We ran r2SCAN on Cu3Al2(SeO3)6 (P2_1/c) and found that its electron effective mass along c is 30 mₑ and its electron mass parallel to the b-axis is 35 mₑ.